Q: What does LAK on r2SCAN geometries give for an In atom (bonded to 5 O; 3.45 Å from the defect) at interstitial H (charge +1; as a hydroxyl; nearest metals Zn at 2.5 Å, Zn at 2.5 Å, Zn at 2.6 Å, Zn at 2.7 Å and Ga at 3.2 Å) in amorphous In-Ga-Zn oxide (In:Ga:Zn = 1:1:4) (remark: such values missed their lab check, which had only other elements; a learned potential made the glass)?
A: The quadrupole coupling C_Q of ¹¹⁵In is -249 MHz.

Q: What does PBEsol ΔSCF on r2SCAN+rVV10 geometries give for an F atom (bonded to 2 Mo of the surface; F-surface Mo 2.08 to 2.20 Å) of reacted NF3 (split into N (on Mo) and 3 × F (on Mo)) on O-covered Mo(110) (0.50 ML, threefold sites, 2×1) (surface coverage 0.89 nm⁻²) (remark: not checked against measurements; other products may be lower)?
A: The core-level F 1s binding-energy shift (relative to F bonded to N in gaseous NF3, after adding the adsorbate-free surface's work function) is -6.02 eV.

Q: What does harmonic transition-state theory on RPBE//rev-vdW-DF2 give for the reaction Ru(Me-amd)2* → Ru(Me-amd)* + Me-amd* on Ru(10-11) (Me-amd: N,N'-dimethylacetamidinate) (remark: a much lower path may exist; DFT didn't follow the whole path)?
A: The log10 of the forward rate constant in s⁻¹ (200 °C) is 0.2, the log10 of the forward rate constant in s⁻¹ (300 °C) is 2.9, the log10 of the forward rate constant in s⁻¹ (400 °C) is 4.7 and the log10 of the backward rate constant in s⁻¹ (300 °C, per site at unit coverages) is 0.6.

Q: What does transition-state theory on HSE06-D3(BJ)//r2SCAN+rVV10 give for the reaction O-H* + HfCp2Cl2 → O-Hf(C5H5)Cl2* + CpH (HfCp2Cl2 = dichlorobis(cyclopentadienyl)hafnium) at a full inhibitor layer of acetylacetone (enol) (bound by Hacac + OH* → C5H7O2* + H2O; 3.3 per nm²), less one molecule per cell, on amorphous HfO$_{2}$ surface with an OH density of 6.7 nm⁻² (A = 1.19 nm², P = 10 Pa) (remark: not checked against measurements; from a constrained structure, not a true saddle; one patch of a glass that a learned potential made; with estimated vibrations)?
A: The log10 of the net rate per site in s⁻¹, ignoring competing reactions (150 °C) is -25.4, the log10 of the net rate per site in s⁻¹, ignoring competing reactions (250 °C) is -21.0 and the log10 of the net rate per site in s⁻¹, ignoring competing reactions (350 °C) is -18.0.